| compound | system | theory | remark | change in adsorption energy relative to the clean surface (positive = weaker binding) [eV] |
|---|---|---|---|---|
| CO adsorbed on Co/Si-terminated CoSi(100) precovered with 3.8 CO per nm² | 1.56 nm² surface supercell | r2SCAN+rVV10//rev-vdW-DF2 | the same calculation in rev-vdW-DF2 missed its lab check on clean surfaces; the slab's lower magnetic state isn't used; the clean surface's cell may differ in width | 0.01 |
| CO-precovered Rh(111) (9.9 CO per nm²) with adsorbed H2 | 1.01 nm² surface supercell | optB88-vdW//rev-vdW-DF2 | the same calculation in rev-vdW-DF2 missed its lab check on clean surfaces; it may split as it lands | 0.31 |
| BCl2 on B/Ru(0001) at an B precoverage of 23.6 atoms/nm² | 1.02 nm² surface supercell | r2SCAN+rVV10//rev-vdW-DF2 | the same calculation in rev-vdW-DF2 missed its lab check on clean surfaces; an adsorbed state may be short-lived; the layer has a lower arrangement that the search missed; the search may have missed a lower arrangement of the layer | 0.47 |
| HCl on I/Ir(111) at an I precoverage of 5.8 atoms/nm² | 1.03 nm² surface supercell | optB88-vdW//rev-vdW-DF2 | the same calculation in rev-vdW-DF2 missed its lab check on clean surfaces; it binds differently on the clean surface | -0.23 |
| Cu(acac)2 adsorbed on Al-terminated θ-CuAl2(001) precovered with 21.9 Cu per nm² | 1.83 nm² cell, acac: acetylacetonate | r2SCAN+rVV10//rev-vdW-DF2 | the same calculation in rev-vdW-DF2 missed its lab check on clean surfaces; the surface itself rearranges; the layer rearranges into a lower form than its reference; an adsorbed state may be short-lived; it may split as it lands; a bond is so stretched that an adsorbate may be little more than its pieces; the layer is metastable | 0.22 |
| atomic H adsorbed on Al/Ni-terminated NiAl(110) precovered with 3.7 (Cp) per nm² | 1.64 nm² surface supercell | rev-vdW-DF2 | this method missed its lab check on clean surfaces; the clean surface's cell may differ in width | 0.02 |
| MoO2Cl2 on Si-terminated tetragonal MoSi2(112) with 4.8 preadsorbed Cl atoms per nm² | 1.24 nm² surface supercell | RPBE//rev-vdW-DF2 | the same calculation in rev-vdW-DF2 missed its lab check on clean surfaces; the surface itself rearranges; the layer rearranges into a higher form than its reference, and a lower one may exist; an adsorbed state may be short-lived | 2.61 |
| Mo((CH3)3CN)2(N(CH3)2)2 adsorbed on Mo(321) precovered with 5.4 Al per nm² | 1.67 nm² cell | RPBE//rev-vdW-DF2 | the same calculation in rev-vdW-DF2 missed its lab check on clean surfaces; an adsorbed state may be short-lived | 1.71 |
| SiHI2 adsorbed on Ni/Si-terminated NiSi(111) precovered with 2.6 Si per nm² | 1.16 nm² cell | optB88-vdW//rev-vdW-DF2 | the same calculation in rev-vdW-DF2 missed its lab check on clean surfaces; an adsorbed state may be short-lived | 0.37 |
| AlH3(N(CH3)3) adsorbed on Al-terminated Al3Ta(110) precovered with 3.6 N(CH3)2 per nm² | 1.4 nm² surface supercell | optB88-vdW//rev-vdW-DF2 | the same calculation in rev-vdW-DF2 missed its lab check on clean surfaces; an adsorbed state may be short-lived; it binds differently on the clean surface | 0.85 |
| Si3H8 adsorbed on the Si-terminated C54-TiSi2(111) surface precovered with 8.8 Si atoms/nm² | 1.36 nm² surface supercell | optB88-vdW//rev-vdW-DF2 | the same calculation in rev-vdW-DF2 missed its lab check on clean surfaces; an adsorbed state may be short-lived; it may split as it lands; it binds differently on the clean surface | 0.08 |
| Co(cyclo[CCHCHCHCH]) adsorbed on Si-terminated CoSi2(111) precovered with 2.0 Co(Cp) per nm² | 1.49 nm² surface supercell | optB88-vdW//rev-vdW-DF2 | the same calculation in rev-vdW-DF2 missed its lab check on clean surfaces; the clean surface's cell may differ in width | 0.18 |